First-principles data

With r2SCAN, we obtain for Sc2O2Se (P-3m1) a formation energy of -3.23 eV/atom.

Calculations on orthorhombic GeZr (Cmcm) with HSE06 yield a theoretical band gap of 0.00 eV. In the lab, GeZr (Pnma) shows a band gap of 0 eV (metallic, no gap).

Calculations on cubic GaRu₂Sc (Fm-3m) with PBEsol yield a volume of 14.5 Å³/atom.

Calculations on W2MoS3Se3 (Cm) with DD-RSH-CAM+SOC yield a theoretical smallest direct gap of 1.853 eV.

Calculations on monoclinic Br₂Cl₂KNa₂Tl (P2/m) with PBEsol yield a formation energy of -1.57 eV/atom.

With r2SCAN, we obtain for monoclinic ordered PbS₀.₆Te₀.₄ (C2/m) a volume of 29.8 Å³/atom.

With r2SCAN, we obtain for triclinic Ag₂S₃SeSiSr (P1) a lowest optical phonon at the zone centre (negative if imaginary) of 48.33 cm⁻¹.

Calculations on Ti2As (P4/nmm) (on the lattice of Sc2As) with MACE-MPA-0 (machine-learned potential) (remark: without LO-TO splitting) yield a highest zone-center phonon of 186 cm-1.

Calculations on rhombohedral H₂SeZr (R3m) with r2SCAN yield a formation energy of -0.93 eV/atom.

Calculations on hexagonal AgAl₂NiTi₂ (P-6m2) with PET-OMat-S (machine-learned potential) (remark: without LO-TO splitting) yield a highest zone-center phonon of 337 cm-1.

With r²SCAN+SOC, we obtain for beta-HfMo2O8 (C2/c) (+3% uniaxial strain along [100]) a theoretical smallest direct gap of 3.368 eV.

Calculations on TiAg2Al (Fm-3m) with PET-OMAD-S (machine-learned potential) yield a formation energy of -0.11 eV/atom.

Calculations on rhombohedral Ba₃NiO₄ (R-3c) (+1.2% uniaxial deformation along [11-20]) with MACE-MPA-0+D3(BJ) (machine-learned potential) (remark: without LO-TO splitting) yield a highest zone-center phonon of 470 cm-1.

Calculations on cubic Br₂Ca (Fm-3m) with MS-B86bl yield a formation energy of -1.99 eV/atom. In the lab, Br2Ca (Pnnm) shows a formation enthalpy of -675 kJ/mol (298 K).

With r2SCAN, we obtain for HfCuSi2 (P4/nmm) (+2.4% biaxial strain in the (001) plane, other dimensions held) (remark: without LO-TO splitting) a highest zone-center phonon of 333 cm-1.

Calculations on Na3LiSr2O4 (Cm) (+2% biaxial strain in the (100) plane) with r²SCAN+D3(BJ)-ATM yield a mean electronic relative permittivity of 3.116 and a long-wavelength refractive index (mean over directions) of 1.765.

With WC, we obtain for tetragonal Au₃Mn₄Rh (I4/mmm) (remark: not the ground state) a density of states within about 0.2 eV of the Fermi level of 0.678 states/eV per atom, a spin polarisation near the Fermi level of -40.89 % and a largest spin moment on one atom of 3.777 μB.

With r2SCAN, we obtain for tetragonal CdK₂S₄Si (I-42m) a volume of 24.2 Å³/atom.

Calculations on cubic Br₃SbSr₃ (Pm-3m) with SG4 yield a formation energy of -1.76 eV/atom.

With mBEEF, we obtain for tetragonal F₅K₂P (I4mm) (remark: doubtful) a hole mass (harmonic mean over directions) of 5.224 m_e.

With PBEsol, we obtain for tetragonal AuNiPtTa (I-4m2) a density of states within about 0.2 eV of the Fermi level of 0.679 states/eV per atom, a mean Fermi velocity of 2.794 10⁵ m/s, a shear modulus (Hill average) of 85.60 GPa, a Young's modulus (Hill average) of 230.6 GPa, an elastic constant C11 of 314.0 GPa and an elastic constant C12 of 238.2 GPa.

With HISS, we obtain for HgMg3S3Te (R3m) a theoretical smallest direct gap of 1.242 eV.

Calculations on cubic AlNY₃ (Pm-3m) (+1.6% biaxial strain parallel to (111), zero out-of-plane strain) with r2SCAN yield a resistivity from phonons at 300 K (in the basal plane) of 27.75 μΩ cm, a resistivity from phonons at 300 K (along c) of 27.41 μΩ cm, an electron-phonon coupling constant λ of 0.228 and an electrons' mean free path at 300 K of 8.620 nm.

With HISS, we obtain for trigonal Al₃BN₂P₂ (P3m1) a theoretical band gap of 0.00 eV.